DFT results

1. Ti (space group P63/mmc, hexagonal), triangular Ti_15 island on the (0001) face, non-reconstructed, single atomic layer continuing the substrate stacking, 6×6 surface unit cell, B-step terminated (triangular microfacets): DFT-PBEsol lowering of its energy by relaxation 2.02 eV, mean bond length within the island 2.925 Å, mean height above the clean terrace 2.15 Å